Crystal; Symmetry; Case; Theory; Remark; Result
Mo45Si30C25 (amorphous); -; prepared by the melt-quenching technique; r²SCAN on PBEsol geometries; "some light atoms bonded to each other; a learned potential made the glass"; "rough share of the projected density of states at the Fermi level (on Mo) 90 %; rough share of the projected density of states at the Fermi level (on Si) 5 %; rough share of the projected density of states at the Fermi level (on C) 5 %"
wurtzite Al0.67Sc0.33N(0001) film sandwiched between two W(110) electrodes under short-circuit boundary conditions; -; 8 cation planes thick, ordered alloy with zigzag chains of the rarer cation, bcc W strained to fit the film, abrupt single-domain model, with 1/3 N removed for each outermost cation at its top interface, polarized away from the top interface; TASK on r²SCAN+rVV10 geometries; not checked against measurements; out-of-plane electric field in the film (negative if it opposes the polarization) 3.4 MV/cm
isolated Ir adatom on Ti(0001) at an A step (square microfacet); -; -; transition-state theory on PBEsol; "the same calculation in r2SCAN+rVV10 missed its lab check on barriers; the adatom is metastable, as it's lower once it enters or rearranges the surface; the program warned about an electronic state; the prefactor is assumed, and may be tenfold off"; "rate per path of descending the step by exchange (25 °C) 1.2e+06 s⁻¹; rate per path of descending the step by exchange (100 °C) 2.2e+07 s⁻¹; rate per path of descending the step by exchange (250 °C) 5.8e+08 s⁻¹; rate per path of descending the step by exchange (400 °C) 3.6e+09 s⁻¹"
w-aluminum nitride; -; Ti atom occupying an Al lattice site, total spin moment of 1 μB in the 0 charge state and 2 μB in the -1 charge state; HISS; -; "mass-weighted displacement ΔQ between the charge states (0/-1) 1.01 amu^½ Å; largest displacement of an atom between the charge states (0/-1) 0.11 Å"
monoclinic hafnium dioxide; P2_1/c; defect pair of interstitial H and a Sc atom occupying a Hf lattice site, charge +1, spin 1/2, about C1 symmetry, nucleus: O with 1 H at 1.84 Å, 2 Hf at 2.05 to 2.18 Å and 1 Sc at 2.11 Å, 2.69 Å from the atom with the most spin; PBEsol on HSE06 geometries; -; "isotropic ¹⁷O hyperfine coupling a -10.0 MHz; axial ¹⁷O hyperfine coupling b (A∥ = a + 2b) -15.8 MHz; quadrupole coupling eQVzz/h of ¹⁷O -1.31 MHz; net spin on the atom (in its Voronoi cell) 0.103 electrons"
gaseous YCl3(NMe3); -; name: trichloro(trimethylamine)yttrium; ωB97X-D3(BJ); -; zero-point energy 3.453 eV
decomposition of HCHO* to HCO* + H* on the (0001) surface of ruthenium precovered with ethylbenzene at 1.3 molecules per square nanometer; -; 1.59 nm² cell, PhEt: ethylbenzene; optB88-vdW//rev-vdW-DF2; the same calculation in rev-vdW-DF2 missed its lab check on clean surfaces' barriers; activation barrier from the adsorbed reactant 0.11 eV
NbSi2 (niobium disilicide); P6_222; Ag atom occupying a Nb lattice site, chemical potentials bounded by the elemental phases or spontaneous vacancy formation, competing compounds not considered; PBEsol on r²SCAN geometries; not checked against measurements; "solution energy (Nb-rich, Ag from bulk Ag) 3.64 eV; solution energy (Si-rich, Ag from bulk Ag) 1.66 eV"
interstitial O in amorphous In-Ga oxide (In:Ga = 2:1); -; mean over sites; DFT-r2SCAN; "a learned potential made the glass; not checked against measurements; it may sooner change its charge at some sites; a lower hop is often missed"; lowest single-hop barrier (charge -2, the spare oxide ion moves on) 0.74 eV
HfZrO4 (HZO); Pc; defect pair of a Ti atom occupying a Hf lattice site and a La atom occupying a Hf lattice site, polar orthorhombic phase, Hf and Zr in alternate (001) planes, charge 0, spin 1/2, about C1 symmetry, nucleus: Ti with 7 O at 1.86 to 2.40 Å, part of the defect, 2.16 Å from the atom with the most spin; r²SCAN on HSE06 geometries; a lower, rearranged state exists; net spin on the atom (in its Voronoi cell) -0.030 electrons
the reaction CH3OH* → CH2OH* + H* on Mo(110) precovered with 10.7 O per nm²; -; 1.12 nm² cell; RPBE//rev-vdW-DF2; "not checked against measurements; the layer rearranges into a lower form than its reference; the layer has a lower arrangement that the search missed"; reaction energy (each species adsorbed separately) 0.37 eV
amorphous mixed oxide of indium, gallium and zinc in the atomic proportions 10:1:1; -; "O atom (bonded to 3 In and 1 Zn; 2.47 Å from the defect) at an O vacancy with one H 3.6 Å away (charge -1; as H on metal; the missing O was bonded to 3 In and 1 Zn; the metals nearest to the vacant site are In at 1.7 Å, In at 2.0 Å, In at 2.3 Å, In at 3.5 Å and In at 3.9 Å)"; DFT-r2SCAN; "such values missed their lab check; a learned potential made the glass; it may ionize in a larger cell; metals trap two of the electrons, and in HSE06 such forms are almost never as stable as charge +1"; "quadrupole coupling C_Q of ¹⁷O 3.02 MHz; field-gradient asymmetry η 0.58"
VSi2 (vanadium disilicide); P6_222; freestanding nanowire (growth direction [2-1-10], diameter 1.17 nm), 39 atoms/cell, cell formula V13Si26; DFT-r2SCAN; "partly reconstructed from the ideal cut; magnetic here, unlike the bulk, perhaps spuriously"; density of states at the Fermi level 0.365 states/(eV atom)
protolytic elimination of CH4 from AlH2(CH3) + H2 to form AlH3 in the gas phase; -; -; ωB97X-D3(BJ); -; "activation entropy at 298 K and 1 bar (from separated reactants, singlet path) -123.1 J/(mol K); zero-point contribution to the activation enthalpy (from separated reactants, singlet path) 14.7 kJ/mol"
α-aluminium oxide; -; defect pair of a vacant Al site and a Ga atom occupying an Al lattice site, charge -2, spin 1/2, about C1 symmetry, nucleus: Al with 6 O at 1.83 to 1.96 Å, 1.86 Å from the atom with the most spin; r²SCAN on HSE06 geometries; the isotropic part lacks core polarization; "isotropic ²⁷Al hyperfine coupling a -23.4 MHz; axial ²⁷Al hyperfine coupling b (A∥ = a + 2b) 1.05 MHz"
vacancy on the Ga site near the interface of Al2SiO5 and GaN (0001); -; 6.1 Å into the GaN from interface 1 (Ga-face (0001) GaN against Al2SiO5), site bonded to 4 N; TASK; "one site in one model; shallow levels aren't counted; the defect moves or rebonds away from this site"; "stable charge with the Fermi level at the VBM of GaN 3 e; stable charge with the Fermi level at the CBM of GaN -3 e"
cobalt interfacial diffusion at the coincidence-lattice interface of Cu(111) against O-terminated SiO2 α-quartz (0001); -; 4:1 heterointerface supercell, azimuthal angle 0°, misfit strain of 2.8% and 2.8% accommodated in SiO2; DFT-r2SCAN; "this method missed its lab check; an idealized interface"; segregation energy from its most stable site in bulk Cu (negative if bound) -0.35 eV
electron-impact fragmentation of Cr(C2H4)(CO)4 gas into the anion Cr(CO)4⁻ and the cation C2H4⁺; -; -; PBE0-D3(BJ)//ωB97X-D3(BJ); not checked against measurements; thermochemical threshold energy at 0 K 9.88 eV
interstitial H near the interface of HfO2 on GaAs(110); -; 5.4 Å into the amorphous HfO2 from interface 1, the upper (110) face of GaAs against HfO2, bonded to 1 O at charge +1, bonded to 2 Hf at charge -1; DFT-HSE06; "one site in one model; one charge is only metastable; the H stays a proton, with its electrons on the stack's own atoms; this method missed its lab check"; "transition level above valence band of GaAs (+1/0) 1.60 eV; transition level below conduction band of GaAs (+1/0) -0.35 eV; transition level above valence band of amorphous HfO2 (+1/0) 5.01 eV; transition level below conduction band of amorphous HfO2 (+1/0) 0.55 eV; transition level above valence band of GaAs (0/-1) -1.33 eV; transition level below conduction band of GaAs (0/-1) 2.57 eV"
diamond cubic silicon; Fd-3m; defect pair of interstitial N and a substitutional Ge impurity, total magnetic moment 1 μB for q = 0 and 0 μB for q = -1, metastable configuration at q = -1; DD-r²SCAN; such values missed their lab check; "vertical photoionization energy (electron release from charge -1) 0.33 eV; vertical emission energy if radiative (hole capture at charge -1) 0.82 eV"
clean Al(111); -; "band of the twist of CH2 bonded to C and Ru (mixed with the rock of CH2 bonded to C and Ru; the higher in wavenumber of 2 such; one mode per cell) at the reacting site after the step Ru(dmbd)(CO)3 → Ru(dmbd)(CO)2* + CO* (dmbd = 2,3-dimethylbutadiene), 1.1 nm² surface cell"; r²SCAN+rVV10; "such values missed their lab check in r2SCAN+rVV10; the product may have lower forms"; "harmonic wavenumber 841 cm-1; harmonic wavenumber with D in place of H 612 cm-1"
amorphous Ga-Zn-O with Ga:Zn = 1:2; -; "Zn atom (bonded to 4 O; 3.89 Å from the defect) at an O vacancy (charge 0; the missing O was bonded to 1 Ga and 3 Zn; nearest metals Zn at 1.4 Å, Ga at 1.7 Å, Zn at 2.5 Å, Zn at 2.7 Å and Zn at 2.8 Å)"; LAK on r²SCAN geometries; "such values missed their lab check; a learned potential made the glass"; quadrupole coupling C_Q of ⁶⁷Zn -19.7 MHz
amorphous mixed oxide of indium, gallium and zinc in the atomic proportions 3:1:2; -; "metal with a share of the trapped electrons at an O vacancy holding one H (charge -1; with two electrons trapped on metals)"; HSE06 ΔSCF on r²SCAN geometries; "not checked against measurements; a learned potential made the glass; without the cell's charged background, about 0.2 eV higher per unit of positive charge; most sites may ionize in a larger cell; some sites aren't minima in HSE06; some sites include a lasting rearrangement of the glass; most sites are probably less stable than at charge +1"; "core-level In 3d binding-energy shift (relative to its element's mean in the defect-free film, mean over 28 sites where that is In) -0.52 eV; core-level In 3d binding-energy shift (relative to its element's mean in the defect-free film, lowest of 28 sites where that is In) -1.41 eV; core-level In 3d binding-energy shift (relative to its element's mean in the defect-free film, highest of 28 sites where that is In) 0.11 eV; core-level In 3d binding-energy shift (relative to its element's mean in the defect-free film, mean over the 10 sites where it's bonded to 3 O) -0.58 eV; core-level In 3d binding-energy shift (relative to its element's mean in the defect-free film, mean over the 6 sites where it's bonded to 4 O) -0.45 eV; core-level In 3d binding-energy shift (relative to its element's mean in the defect-free film, mean over the 4 sites where it's bonded to 4 O and 1 H) -0.72 eV"
α-quartz silicon dioxide; P3_221; defect pair of a Hf atom occupying a Si lattice site and a F atom occupying an O lattice site, charge 0, spin 1/2, about C1 symmetry, nucleus: O with 2 Si at 1.61 to 1.62 Å, 1.61 Å from the atom with the most spin; r²SCAN on HSE06 geometries; this charge is never the stable one; "quadrupole coupling eQVzz/h of ¹⁷O -5.25 MHz; net spin on the atom (in its Voronoi cell) 0.030 electrons"